Simulation summary

We ran r²SCAN on HSE06 geometries on the zinc-nitrogen pair (Zn_Ga–N_O) in monoclinic gallium oxide (charge +2, spin 1, on the Ga site with 4 O at a mean 1.84 Å and the O site with 3 Ga at a mean 1.91 Å, about C1 symmetry) (remark: the ground state is unsure) and found that its total spin population on the Ga atoms is 0.05 electrons, its total spin population on the N atoms is 1.29 electrons, its total spin population on the O atoms is 0.61 electrons and its total spin population on the Zn atoms is 0.05 electrons.
When SiH3 on Ru(10-15) with 5.9 preadsorbed Si atoms per nm² (1.35 nm² of surface per periodic cell) is calculated with r²SCAN+rVV10//rev-vdW-DF2 (remark: the same calculation in rev-vdW-DF2 missed its lab check on clean surfaces), the ΔE_form (ref. SiH4(g) and H2(g)) is -2.78 eV.
When an O atom (in a molecule with no bond to the surface; bonded to H and C; donating an H bond to O) of intact adsorbed tBuCOOH on α-cristobalite SiO2(101) with 2.4 OSiMe3 and 2.4 OH per nm² (coverage 0.61 per nm²) is calculated with HSE06 ΔSCF on r²SCAN+rVV10 geometries (remark: its lab check passed, but had no case like this; one of several forms of this termination; at best metastable, as a reacted form is lower), the O 1s core ionization energy (relative to the vacuum level of the surface with no adsorbate, calibrated using one experimental peak) is 538.47 eV and the ΔBE(O 1s) vs. the substrate peak is 1.24 eV.
We ran optB88-vdW//rev-vdW-DF2 on HCl* → Cl* + H* bond scission on Si-terminated Mo3Si (110) pre-covered with 8.9 Cl nm⁻² (1.35 nm² of surface per periodic cell) (remark: the same calculation in rev-vdW-DF2 missed its lab check on clean surfaces' barriers; the layer rearranges into a higher form than its reference, and a lower one may exist) and found that its activation barrier relative to the adsorbed reactant is 1.36 eV, its activation barrier for the back reaction starting from separately adsorbed products is 1.11 eV and its transition-state energy relative to the gas-phase reactant is 1.15 eV.
We ran r²SCAN-D4/SMD//B3LYP-D4 on Si–C bond cleavage in the SiC or SiCO cluster model SiF3-C(SiH3)3 by F⁻ in aqueous solution (3 additional explicit H₂O, etchant at 1 mol L⁻¹, associative reaction path) (remark: this method missed its lab check; rough, as its top isn't a saddle) and found that its ΔG‡(25 °C, largest rise from reactants or any earlier minimum) is 81.4 kJ/mol and its common logarithm of the transition-state theory (TST) rate per bond per second in 1 molar etchant at 25 °C is -1.5.
When a platinum substitutional on aluminum (Pt_Al) in alpha-alumina [No. 167] (-3 charge state, Pt relaxed off-center, excluding scattering by free carriers, orientationally averaged) is calculated with HSE06 (partly with r²SCAN force constants) + T-matrix and Boltzmann transport (remark: the same calculation in r2SCAN missed its lab check on dopants that give free carriers; the defect's scattering is probably a little low; may not be converged in the phonon mesh), the κ_lat(300 K) at a defect concentration of 1×10¹⁷ cm⁻³ is 37.3 W/(m K), the κ_L at 300 K with 1 × 10¹⁸ defects/cm³ is 36.7 W/(m K), the k_L (300 K, defect conc. 1e19 cm⁻³) is 32.6 W/(m K) and the k_ph (300 K, defect conc. 1e20 cm⁻³) is 19.3 W/(m K).
We ran r²SCAN+rVV10 on the band of the symmetric Hf-C stretch of CH bonded to two C and Hf (one mode per cell) at the reacting site after the step HfCp(NMe2)3 → Hf(C5H5)(NMe2)2* + NMe2* on clean p(2×2)-reconstructed Si(100) surface with asymmetric dimers (cell covering 1.2 square nanometres) (remark: not checked against measurements; the product may have lower forms) and found that its IR band intensity per simulation cell (electric field along the surface normal) is 0.3 km/mol.
We ran PBEsol on polar orthorhombic (Pca21) HfO2 with Y on 6.25% of the cation sites and W on 3.12% of the cation sites (stress-free, one quasi-random Hf29Y2WO64 cell, lowest unconstrained path found for polarization reversal in 32 formula units) (remark: not checked against measurements) and found that its polarisation switching barrier is 48.1 meV per formula unit.
When the silicon-silicon pair (Si_B–Si_As) in zinc-blende boron arsenide (charge state 0) is calculated with r2SCAN (remark: such values missed their lab check, which had only other elements; one k-point can split like atoms by about 0.3 eV), the B 1s binding-energy shift from the defect-free crystal in the initial-state approximation (average of 3 atoms 2.5 Å from the defect center) is -0.70 eV.
We ran RPBE on rescaled r²SCAN geometries on a single Ar atom inserted into amorphous Ta2N (in one cell, at the highest saddle of the easiest endless path, with nearby atoms Ta 2.38, Ta 2.41, Ta 2.42, N 2.52, Ta 2.56, N 2.58, N 2.73 Å away, without zero-point energy) (remark: not checked against measurements; the glass itself settled at a site, which makes this unsure; the chain of hops may not join up in DFT; for H in metallic glasses such barriers are mostly above the measured ones; a learned potential made the glass) and found that its diffusion activation energy is 5.60 eV.
We ran r²SCAN+rVV10 on initially bare GaN(10-10) after substitution of 3.0 N per nm², each by 3 F (simulation cell with a 0.99 nm² cross-section parallel to the surface) and found that its number of broken back bonds per cell is 0.
We ran PBEsol on r²SCAN geometries on chromium diffusion via vacancies in zirconium diboride [No. 191] (Zr-site species + V_Zr pair, chemical-potential range cut off by elemental precipitation or spontaneous vacancies, stability against other compounds not imposed) (remark: the same calculation in r2SCAN missed its lab check; may not be converged with the cell's size; diffusion in real samples may be far faster) and found that its Zr-rich activation energy for diffusion via equilibrium vacancies is 10.73 eV and its B-rich activation energy for diffusion via equilibrium vacancies is 7.49 eV.
We ran LAK on r²SCAN geometries on a Zn atom (bonded to 4 O; 3.26 Å from the defect) at an O vacancy (charge 0; the missing O was bonded to 4 Zn; nearest metals Zn at 1.7 Å, Zn at 1.8 Å, Zn at 2.0 Å, Zn at 3.1 Å and Zn at 3.3 Å) in amorphous Ga-Zn oxide (Ga:Zn = 1:2) (remark: such values missed their lab check; a learned potential made the glass) and found that its ⁶⁷Zn quadrupole coupling C_Q (eQV_zz/h) is -10.4 MHz.
We ran r²SCAN+rVV10//rev-vdW-DF2 on the bond scission of adsorbed NHN that gives N2* and H* on iridium (100) (remark: the same calculation in rev-vdW-DF2 missed its lab check) and found that its activation barrier relative to the adsorbed reactant is 0.98 eV.
We ran r²SCAN with HSE06 band edges on a carbon substitutional on phosphorus (C_P) in AlGa3P4 [No. 215] (atomically ordered alloy, growth limit most favourable to defect formation, carbon and phosphorus chemical potentials of 0 and -1.05 eV, respectively, measured from the elements) (remark: not checked against measurements) and found that its formation energy E_f of the defect with charge -1 for a Fermi level at the top of the valence band is 2.34 eV and its energy of defect formation with the Fermi level at the gap centre is 1.20 eV.
When the yttrium-nitrogen pair (Y_Zr–N_O) in HZO [No. 7] (polar orthorhombic phase, Hf and Zr in alternate (001) planes, charge +1, spin 1/2, on the O site with 2 Hf and 1 Zr at a mean 2.11 Å, about C1 symmetry, nucleus: Zr with 7 O at 1.99 to 2.26 Å, 2.99 Å from the atom with the most spin) is calculated with HSE06, the quadrupole interaction constant eQV_zz/h for zirconium-91 is -34.9 MHz, the asymmetry parameter of the electric-field-gradient (EFG) tensor is 0.70, the integrated spin magnetization in the atom's Voronoi volume is 0.003 electrons, the spin-up minus spin-down s occupation in the atom's PAW sphere is 0.001 electrons, the N_p↑ − N_p↓ in the atom's PAW sphere is 0.001 electrons and the d contribution to the site's PAW-sphere spin magnetisation is 0.001 electrons.
We ran ωB97X-D3(BJ) on Ru(C6H6) + HF → RuH(C6H6)F (gas phase, oxidative addition) and found that its r_F–H (broken bond, product geometry) is 2.48 Å, its Mayer bond order of the broken F-H bond in the product is 0.00, its length of the new ruthenium–fluorine bond in the reaction product is 1.92 Å, its MBO of the newly formed Ru–F bond in the product is 0.66, its length of the new ruthenium–hydrogen bond in the reaction product is 1.60 Å and its MBO of the newly formed Ru–H bond in the product is 0.93.
We ran dielectric-dependent r²SCAN hybrid on r²SCAN geometries on Mo on Si's site at the C core of the basal 90° Shockley partial in SiC [P63mc] (4H polytype, Burgers vector 1/3⟨1-100⟩, line along ⟨11-20⟩, glide plane (0001), core structure: glide set, with the double-period reconstruction, one defect per 12.3 Å of line) (remark: the same calculation in r2SCAN missed its lab check in Si) and found that its dislocation binding energy of the defect with charge 0, positive if attractive is 1.49 eV.
When the gas-phase dissociative electron attachment e⁻ + S(OiPr)2 → S(OiPr)⁻ + OiPr is calculated with ωB97M-V//ωB97X-D3(BJ) (remark: not checked against measurements), the reaction threshold energy from thermochemistry at 0 K is 1.14 eV.
When atomic N adsorbed on Cu(100), with half a layer of Cl in fourfold hollows (c(2×2)) (adsorbate loading of 0.99 per nm²) is calculated with vdW-DF2, the shortest adsorbate–surface N–Cu distance is 1.96 Å.
When a zinc substitutional on tantalum (Zn_Ta) in tantalum hemicarbide [No. 164] is calculated with PBEsol on r²SCAN geometries (remark: not checked against measurements), the Zn impurity formation energy, referenced to bulk Zn and bulk Ta is 3.12 eV.
When GaN in the flat-layer P6_3/mmc-type hexagonal structure (planarity imposed), with Ca on 16.7% and Sn on 16.7% of cation sites (stress-free, Ga32Ca8Sn8N48 SQS supercell, one configuration) is calculated with r²SCAN+rVV10, the effective coordination number around Ga is 3.7, the average bond length of Ga is 1.980 Å, the effective coordination number around Ca is 4.7, the average bond length of Ca is 2.293 Å, the effective coordination number around Sn is 4.5 and the average bond length of Sn is 2.113 Å.
We ran LAK on r²SCAN geometries on an In atom (bonded to 6 O; 3.62 Å from the defect) (the higher in coupling of 2 such) at interstitial H (charge -1; as H on metal; nearest metals Ga at 1.7 Å, In at 1.9 Å, In at 2.3 Å, Zn at 3.2 Å and Ga at 3.5 Å) in a-In–Ga–Zn–O with cation ratio In:Ga:Zn = 3:1:2 (remark: such values missed their lab check, which had only other elements; a learned potential made the glass; usually not the lowest form at this charge) and found that its indium-115 quadrupolar coupling C_Q is -128 MHz.
We ran optB88-vdW on rev-vdW-DF2 geometries on an ordered monolayer of the phosphonic acid C7H9O3P (R-PO(OH)2 → RPO3H* + H*, R = benzyl, H* on a surface anion) on clean (101) facet of anatase-phase TiO2 (coverage 5.17 molecules nm⁻², 2 per surface cell) (remark: not checked against measurements; protons moved, so the layer isn't quite the equation's product) and found that its energy of reaction per attached molecule starting from the unfunctionalised substrate and the gas (negative if downhill) is -2.27 eV.